Within HSEsol, a freestanding sheet of W₂Mo₂Se₇Te in Pm (1 ML) (remark: doubtful) is found to have a CBM depth below vacuum of 3.68 eV.

Within DFT (PBE), the (010) surface of tantala in Cmmm (d_slab = 6.6 Å) is found to have an ionization energy of 5.61 eV.

Within DFT-LDA, a neutral molybdenum antisite on the niobium site in Nb₂W₂Mo in I4/mmm (25-atom supercell, referenced to the pure elements) is found to have a defect formation energy of 0.12 eV.

A freestanding sheet of Nb₂W₂Te₃Se₅ was studied in DFT (PBEsol) (remark: doubtful), where its ionization energy equals 5.25 eV.

Within DFT (PBEsol), a neutral Sc vacancy (site 2 of 3) in YSc3InN5 in Cm (30-atom cell) (remark: doubtful: the moment doesn't fit the electron count, so bands are partly filled on this k-mesh) is found to have a M_tot per cell of 0.676 μB and a maximum local spin moment of 0.083 μB.

Within DFT (PBEsol), luzonite-type InGa₃P₄ in P-43m (remark: doubtful) is found to have a bulk modulus B of 90 GPa.

Within MACE-MPA-0 (machine-learned potential), SnGe₃ in R3m is found to have an atomic volume of 26.2 Å3/atom.

Within DFT (PBE), the (11-20) surface of WC-type tantalum mononitride (d_slab = 7.3 Å) (remark: doubtful: it includes the strain energy of another functional's geometry) is found to have a surface energy γ of 3.16 J m-2.

In₂Ga₃As₅ in Cm was studied in DFT (r2SCAN), where its unit-cell edge length a equals 13.67 Å, its b-axis lattice constant equals 4.127 Å, its cell length c equals 10.13 Å, its calculated density equals 5.417 g/cm^3, its average distance from each atom to its closest neighbor equals 2.491 Å and its conventional unit-cell parameter β equals 119.3 deg.

Within DFT (PBE), the (100) surface of Ca3Hg2 in P4/mbm (4.2 Å film) is found to have a work function φ of 2.99 eV.

Within DFT (PBEsol), Na3AlP2 in Ibam is found to have a theoretical widest DOS gap near the Fermi level EF of 1.421 eV and a theoretical electronic gap between occupied and empty levels of 1.421 eV.

HfZrTiS₆ in R3 was studied in r²SCAN+D3(BJ), where its atomic volume equals 21.3 Å3/atom.